DFT (PBEsol) predicts that Hf9Co11 in I4/m, #87 has a mean atomic volume of 14.5 Å³ per atom.
SOGGA gives Na2TeF6 in P-31m (P-31m order with 33% unlike pairs) (remark: doubtful: it includes the strain energy of another functional's geometry) a relative energy E_rel (reference: P312 ordering) of 361.2 meV/atom.
r2SCAN meta-GGA gives Ba2Pt3AgSn4 in P-4m2, #115 an E_form of -0.76 eV per atom.
mBEEF predicts that Ca3Fe2O5Cl2 in I4/mmm, #139 (remark: doubtful: it includes the strain energy of another functional's geometry) has an E_form of -2.39 eV per atom.
SevenNet-0 (machine-learned potential) gives KUF6 in R-3, #148 a mean atomic volume of 17.9 Å³ per atom.
SevenNet-l3i5 (machine-learned potential) gives MgSc2Pb2 in P4/mbm, #127 a K0 of 55 GPa.
HISS predicts that Ce3Te4 in I-43d, #220 has a calculated Eg of 0.00 eV.
HSE06 hybrid DFT gives KRb5Cu2Br4 in C2/m a Debye temperature from elastic wave velocities of 131.4 K.